{"compound": "reaction COH* → OH* + C* on the Si-terminated tetragonal MoSi2(112) surface", "method": "r²SCAN+rVV10//rev-vdW-DF2", "remark": "not checked against measurements; the surface itself rearranges", "reaction energy relative to isolated adsorbed species, without coadsorbate interactions [eV]": -1.02}
{"compound": "a shorted capacitor of tetragonal (P4mm) BaTiO3 (001) between RuO2-ended SrRuO3(001) electrodes", "system": "17 cation planes thick, ending in BaO, cubic perovskite SrRuO3 strained to fit the film, abrupt single-domain model, with Ca in place of all the outermost cations at its top interface, polarized away from the top interface", "method": "TASK on r²SCAN+rVV10 geometries", "remark": "the same calculation in HSE06 missed its lab check; sensitive to spin; a band edge is near the Fermi level in r2SCAN+rVV10, so carriers may spill into the film", "E_C − E_F at the interface that the polarisation points away from [eV]": 1.30, "electron Schottky barrier height with polarization pointing toward the interface [eV]": 0.42, "hole Schottky barrier height with polarization pointing away from the interface [eV]": 1.30, "hole SBH at the interface on the head side of the polarization vector [eV]": 2.18}
{"compound": "antipolar Pbca phase of HfO2 with 12.5% of the cations replaced by Gd, another 6.25% by Ge and 3.12% of the O atoms removed for charge compensation", "system": "stress-free, one quasi-random Hf26Gd4Ge2O62 cell", "method": "DFT (PBEsol)", "remark": "not checked against measurements; a more distorted form of the stress-free antipolar phase is lower", "energy relative to the polar orthorhombic Pca2_1 phase [meV per formula unit]": 4.5}
{"compound": "O-precovered Ru(0001) (0.25 ML, hcp sites, 2×2)", "system": "I atom (bonded to 3 Ru of the surface) of reacted HI (split into I (on Ru) and H (on Ru)), coverage 0.99 per nm²", "method": "r²SCAN ΔSCF on r²SCAN+rVV10 geometries", "remark": "its lab check passed, but had no case like this; other products may be lower", "I 3d5/2 BE (vs. E_F, one-point calibration to experiment) [eV]": 619.70}
{"compound": "bare Ir(111)", "system": "surface Ir atom (bonded to 9 Ir, and to O and C of the adsorbate; 0.1 Å above the adsorbate-free surface's top heavy atom) beside intact adsorbed CoCp(CO)2, coverage 0.98 per nm²", "method": "r²SCAN+rVV10", "remark": "partly dissociated, with a bond stretched by over 18%; at best metastable, as a reacted form is lower", "minimum Ir–Ir bond length [Å]": 2.68, "maximum Ir–Ir bond length [Å]": 2.78, "iridium–oxygen bond distance to the adsorbate [Å]": 2.19, "iridium–carbon bond distance to the adsorbate [Å]": 2.53}
{"compound": "free-standing 2H-WS2 monolayer containing Fe_W beside V_S", "method": "hybrid DFT (HSE06)", "stable charge state at midgap Fermi level [e]": 0.00, "q_max (stable charge states) [e]": 1, "q_min (stable charge states) [e]": -1}
{"compound": "amorphous In-Ga-Zn oxide (In:Ga:Zn = 1:3:6)", "system": "O atom (bonded to 1 In and 3 Zn; 2.52 Å from the defect) at interstitial H (charge -1; as a hydroxyl; nearest metals Zn at 2.4 Å, Zn at 2.4 Å, In at 2.6 Å, Zn at 2.7 Å and Zn at 2.7 Å)", "method": "HSE06 on r²SCAN geometries", "remark": "such values missed their lab check; a learned potential made the glass; metals trap two of the electrons, and in HSE06 such forms are almost never as stable as charge +1", "¹⁷O quadrupole coupling constant (C_Q) [MHz]": 1.24}
{"compound": "L12 VRh3", "method": "hybrid DFT (HSE06)", "remark": "not checked against measurements; this method has a lower state, which isn't used", "total Fermi surface area, summed over both spins [Å⁻²]": 30.1, "average Fermi velocity [×10⁵ m/s]": 7.20, "N(E_F) [states/(eV atom)]": 0.389}
{"compound": "TiO2:Al (rutile, 2 Al_Ti + 1 V_O in 8 f.u.)", "system": "lowest arrangement found, (101) film clamped to the lattice of MoO2, space group P1, the ideal rutile cell's axes", "method": "DFT (LDA)", "remark": "not checked against measurements", "cell parameter a [Å]": 4.572, "lattice constant b [Å]": 4.815, "cell parameter along the c axis [Å]": 2.886, "volume per formula unit [Å3]": 31.69, "maximum deviation of the cell angles from 90° [°]": 3.0}
{"compound": "ordered Hf0.5Zr0.5O2", "space_group": "P-1, no. 2", "system": "point defect F_O, an ordered alloy, on the 2i site with 1 Hf + 2 Zr + 1 O neighbours at a mean 2.20 Å", "method": "hybrid DFT (HSE06)", "shortest F–Zr bond length, q = +1 [Å]": 2.17, "distance of the F atom from the lattice site, charge +1 [Å]": 0.07, "shortest F–Hf bond length, q = 0 [Å]": 2.17, "distance of the F atom from the lattice site, charge 0 [Å]": 0.06}
{"compound": "amorphous SiO2 with a surface Si-CH3 density of 4.1 nm⁻²", "system": "C atom (in a molecule with no bond to the surface; bonded to 3 H and Hf) of intact adsorbed Hf(MeCp)2Me(OMe), coverage 0.69 per nm²", "method": "PBEsol ΔSCF on r²SCAN+rVV10 geometries", "remark": "not checked against measurements; one small patch, and a learned potential made the glass", "core-level C 1s binding-energy shift (relative to C bonded to 3 H and Hf in gaseous Hf(MeCp)2Me(OMe)) [eV]": -0.73}
{"compound": "amorphous In-Ga-O with In:Ga = 1:5", "system": "In atom (bonded to 5 O; 2.76 Å from the defect) at an O vacancy holding two H (charge 0; as two H on metals; the missing O was bonded to 1 In and 3 Ga; nearest metals Ga at 2.1 Å, Ga at 2.1 Å, In at 2.3 Å, Ga at 2.8 Å and In at 3.5 Å)", "method": "LAK on r²SCAN geometries", "remark": "such values missed their lab check, which had only other elements; a learned potential made the glass", "¹¹⁵In quadrupolar coupling constant C_Q [MHz]": -136}
{"compound": "Ru/o-Hf0.5Zr0.5O2/Ru stack in short circuit ((111)-oriented Pca2_1 film, (0001)-oriented metal)", "system": "6 cation planes thick, ordered alloy, hcp Ru strained to fit the film, abrupt single-domain model, polarization counted from cubic fluorite, with 1/2 O removed for each outermost cation at its top interface, polarized away from the top interface", "method": "PBEsol on r²SCAN+rVV10 geometries", "remark": "not checked against measurements", "top-interface n-type SBH change from its stoichiometric value [eV]": -0.20}
{"compound": "gaseous Mo(C2H4)(CO)", "system": "name: carbonyl(ethylene)molybdenum", "method": "ωB97X-D3(BJ)", "remark": "a ground state's spin is unsure", "zero-point vibrational energy [eV]": 1.609}
{"compound": "O-decorated interface (8.2 O/nm²) between two Si-terminated fluorite CoSi2(111) crystals", "system": "listed from the bottom up, close-packed rows parallel, the two leads aligned", "method": "RPBE", "remark": "the same calculation in r2SCAN missed its lab check; an idealized interface; the parted faces rebuild; a lower structure may exist", "W_sep at the weakest cut [J m-2]": 0.99}
{"compound": "Sc2O3 with an amorphous structure", "system": "reaction Sc-O + H2O → Sc-OH + H-O of one molecule with one Sc-O bond, at one 2.14 Å bond picked as typical, with the attacked Sc bonded to 6 O, and the leaving O to 4 Sc at angles of 97°, 98° and 118° to the bond, at the transition state", "method": "r²SCAN+rVV10", "remark": "a learned potential made the glass; other bonds change too; the attacked bond doesn't fully break", "q_Bader(attacked Sc) [e]": 2.05, "leaving O Bader charge [e]": -1.41, "QTAIM charge of the molecule's O atom [e]": -1.32, "QTAIM charge of the transferred H atom [e]": 0.62}
{"compound": "Cu at the Σ3 (112)[1-10] symmetric tilt grain boundary in fcc Rh", "system": "one solute atom per 0.71 nm²", "method": "DFT (PBEsol)", "remark": "only its sign in r2SCAN was checked against measurements", "Δ(2γ_int) per solute atom in the Rice-Wang model, solute at its most stable site on either fracture surface (negative = embrittling) [eV]": -0.53}
{"compound": "InGaZnO4", "space_group": "P2/m, no. 10", "system": "point defect Hg_Ga, with its cations ordered, in its lowest form at each charge", "method": "DD-r²SCAN", "remark": "not checked against measurements", "lowest principal value of the elastic dipole tensor for q = +1, E_F = E_VBM (positive = expansive) [eV]": 12.2, "middle eigenvalue of the elastic dipole tensor, charge state +1, E_F at the valence band maximum (positive for lattice expansion) [eV]": 13.1, "P_max(q = +1, E_F = E_VBM), largest eigenvalue of the elastic dipole tensor (positive = expansion) [eV]": 14.4}
{"compound": "GaN", "space_group": "P63mc, no. 186", "system": "Fe substituting for Ga at an a-type threading edge dislocation (TED), Burgers vector 1/3⟨11-20⟩, line along [0001], glide plane (1-100), core structure: 5/7 ring, one defect per 10.4 Å of line", "method": "DFT (r2SCAN)", "nearest-neighbour distance of Fe in the bulk, charge state 0 [Å]": 1.97, "Löwdin charge of Fe in the bulk, charge state 0 [e]": 1.57, "Hirshfeld magnetic moment of Fe in the bulk in charge state 0 [μ_B]": 3.91, "relaxation volume Ω_rel in the bulk for charge state 0 [Å3]": 0.9}
{"compound": "the reaction CHNH* → HCN* + H* on Si-terminated PtSi(011) (axes b < a < c)", "method": "rev-vdW-DF2", "remark": "this method missed its lab check", "E_a from the adsorbed reactant [eV]": 1.44}
{"compound": "the gas-phase dissociative ionization e⁻ + Pd(allyl)(NH2) → Pd(NH2)⁺ + allyl + 2 e⁻", "method": "B2GP-PLYP-D3(BJ)//ωB97X-D3(BJ)", "remark": "not checked against measurements", "thermochemical threshold at 0 K [eV]": 10.89}
{"compound": "gas-phase reaction Mo(CO)5 + HOSiH2OSiH2OH → MoH(OSiH2OSiH2OH)(CO)5", "system": "second reactant: a molecular model of a pair of neighbouring silanols; surface modeled: silica", "method": "r²SCAN-D4//ωB97X-D3(BJ)", "remark": "not checked against measurements; the product's new H bridges the metal and a ligand's carbon", "reaction enthalpy ΔH_r (298 K) [kJ mol⁻¹]": 14.6}
{"compound": "isolated neutral Li–Pd diatomic system", "system": "lowest electronic state found, spin-unrestricted", "method": "scalar-relativistic r²SCAN", "net number of unpaired spins at a separation of 0.1 Å": 1, "net number of unpaired spins at a separation of 0.125 Å": 1, "net number of unpaired spins at a separation of 0.15 Å": 1, "net number of unpaired spins at a separation of 0.2 Å": 1, "net number of unpaired spins at a separation of 0.25 Å": 1, "net number of unpaired spins at a separation of 0.3 Å": 1}
{"compound": "InAs", "system": "point defect I_As", "method": "hybrid DFT (HSE06)", "shortest I–In bond length, q = +2 [Å]": 3.01, "distance of the I atom from the lattice site, charge +2 [Å]": 0.04}